Simulation summary

When a substitutional N dopant next to a Ni interstitial defect (N_Si–Ni_i) in Si (net magnetization 0 μB (q = +1), 1 μB (q = 0), metastable geometry for q = 0) is calculated with HSE (remark: a lower electronic state was found; such values missed their lab check), the relaxation energy (charge +1, from the geometry of charge 0) is 0.34 eV, the Huang Rhys factor (charge +1, from the geometry of charge 0) is 18, the effective phonon energy (charge +1, along the +1/0 configuration coordinate) is 19 meV, the relaxation energy (charge 0, from the geometry of charge +1) is 0.25 eV, the Huang Rhys factor (charge 0, from the geometry of charge +1) is 14 and the effective phonon energy (charge 0, along the +1/0 configuration coordinate) is 17 meV.
We ran HSE on Mg-site As (AsMg) in MgZn7Se8 (F-43m) (atomically ordered alloy) and found that its emission width at 300 K (hole capture at charge 0) is 0.50 eV.
When an O atom (bonded to 1 In and 3 Zn; 3.06 Å from the defect) at an O vacancy with one H 4.2 Å away (charge -1; as H on metal; the missing O was bonded to 2 In and 2 Zn; the metals nearest to the vacant site are In at 1.6 Å, Zn at 2.0 Å, Zn at 2.5 Å, In at 3.1 Å and Zn at 3.3 Å) in amorphous In-Zn-O with In:Zn = 1:2 is calculated with r²SCAN (remark: such values missed their lab check; a learned potential made the glass; it may ionize in a larger cell; metals trap two of the electrons, and in HSE06 such forms are almost never as stable as charge +1), the quadrupole coupling C_Q of ¹⁷O is -1.72 MHz and the field-gradient asymmetry η is 0.52.
When the Si-N pair (Si on Mo's site and interstitial N) in Mo (Im-3m) (periodic simulation cell of 108 sites) is calculated with PBEsol on rescaled r2SCAN geometries (remark: not checked against measurements; the interaction reaches far, so further shells and periodic images may matter; only an order of magnitude, with no vibrational entropy), the log10 of the equilibrium pairing constant (the pairs' concentration over the product of the lone atoms', all per host atom, in dilute solution at 100 °C) is 9.1 and the log10 of the equilibrium pairing constant (the pairs' concentration over the product of the lone atoms', all per host atom, in dilute solution at 400 °C) is 5.2.